formula & space group & method & result \\
\hline
RbMgBr3 & No. 127 & HSE06 & calculated band gap 4.11 eV \\
TiCo6Ge6 & No. 191 & r2SCAN & volume 12.6 Å³ per atom \\